r2SCAN+U predicts that CrBiAsO₆ in C2, monoclinic has an electron density-of-states effective mass of 8.1 m_e, an effective density of states for electrons at room temperature of 5.7e+20 cm^-3, an energy offset of the next same-spin conduction band of 1.56 eV, a hole effective mass mh* of 1.2 m_e, a mdh* of 1.2 m_e and an effective density of states for holes at room temperature of 3.3e+19 cm^-3. r2SCAN+rVV10 predicts that FeK₃Se₃ in P2₁/c, monoclinic has a C46 of -2.4 GPa. r2SCAN meta-GGA gives Ta2Ni3Si in P63/mmc an unscreened Drude plasma energy of 3.42 eV, a lowest bare plasma energy over all polarisations of 2.82 eV, a lowest plasmon energy of 21.59 eV, a −ε1/ε2 at 633 nm of 0.02, a solar absorptance αs (opaque) of 41 % and a visible transmittance T_vis at a film thickness of 10 nm of 22 %. r2SCAN+rVV10 gives C₁₀H₁₀Cl₄MnN₂ in C2/c, monoclinic an average spin moment per Mn atom including induced moments of 5 Bohr magnetons.